Calculated properties

formula, system, theory, electronic DOS in a window of about ±0.2 eV centered on the Fermi energy [states/eV per atom], spin polarization ratio near the Fermi energy [%], largest local magnetic moment (spin contribution) [μ_B]
tetragonal rutile vanadium dioxide, -1% strain applied along the [100] axis, DFT (LDA), 0.665, 44.86, 0.842